Task: estimate the HSE06-D3(BJ)//r2SCAN+rVV10 result for the etch step (*N)2(*NH)SiCl + HCl(g) → (*N)(*NH)SiCl2 + *NH (HCl breaking the Si-N back bond (to *N)) on β-Si3N4(0001) with a mixed termination of 6.0 NH and 6.0 Cl per nm² (supercell cross-section 1.50 nm²) (remark: one edge is a state of the slab's back; the product is barely a minimum).
Answer: calculated HOMO–LUMO gap of the thin slab with the reaction products adsorbed, including surface states 4.95 eV

Task: estimate the HSE06-D3(BJ)//r2SCAN+rVV10 result for the etch step (*O)SiF3 + HF(g) + MeOH(g) → *OH + CH3OH(g) + SiF4(g) (HF breaking the last Si-O back bond, with MeOH as the proton's relay; once the site has reacted with 2 HF) on α-cristobalite SiO2(101) surface with 4.9 single silanols/nm² (supercell cross-section 1.63 nm²).
Answer: calculated initial thin-slab band gap including surface states 7.73 eV, slab valence band maximum (VBM) including surface states, relative to vacuum, before reaction -9.20 eV, vacuum-referenced lowest unoccupied eigenvalue of the slab prior to the step -1.47 eV, calculated electronic band gap of the thin slab model at the end of the step, including surface states, with any evolved gas removed 7.48 eV, highest occupied orbital energy ε_HOMO of the slab relative to E_vac (post-step, any volatile product removed) -8.85 eV and lowest unoccupied energy level of the slab relative to vacuum after the reaction step and removal of any gaseous product -1.37 eV

Task: estimate the HSE06-D3(BJ)//r2SCAN+rVV10 result for the etch step H(g) → H (on the site's neighbour Si), with the surface's Ge-Si parted (the first reaction of H• near the Ge-Si back bond of (*Si)2(*SiCl)GeCl) on chlorine-passivated Si0.5Ge0.5(100)-2×1 surface with a single Cl bonded to every dimer atom (near the site: one Si that starts bonded to Si at 2.34, Ge at 2.39, Ge at 2.40 and Ge at 2.40 Å, 1.22 nm² cell) (remark: its k-points omit Γ, so the gap may be too wide; one random arrangement of the alloy).
Answer: calculated initial thin-slab band gap including surface states 1.89 eV, slab valence band maximum (VBM) including surface states, relative to vacuum, before reaction -6.59 eV, vacuum-referenced lowest unoccupied eigenvalue of the slab prior to the step -4.70 eV and calculated HOMO–LUMO gap of the thin slab with the reaction products adsorbed, including surface states 0.77 eV

Task: estimate the r2SCAN+rVV10 result for the etch step Cl2(g) → Cl (on the site's neighbour Si) + Cl (on the site's own Si), with the surface's Si-Si parted (the first reaction of Cl2 near the Si-Si back bond of (*Si)(*SiH)2SiH) on Si(110), with one H on each top Si atom (1.25 nm² cell) (remark: its k-points omit Γ, so the gap may be too wide).
Answer: calculated initial thin-slab band gap including surface states 2.07 eV, calculated HOMO–LUMO gap of the thin slab at the transition state, including surface states 1.26 eV and calculated HOMO–LUMO gap of the thin slab with the reaction products adsorbed, including surface states 2.05 eV

Q: What does r2SCAN+rVV10 give for the reaction O-H* + In(acac)3 → O-In(acac)2* + Hacac (first ligand exchange) on hydroxylated α-Al2O3(0001) with 15.3 bridging OH per nm² (slab area 1.37 nm² per cell) (remark: crowded by its periodic images)?
A: The calculated HOMO–LUMO gap of the thin slab at the TS (including surface states) is 3.31 eV.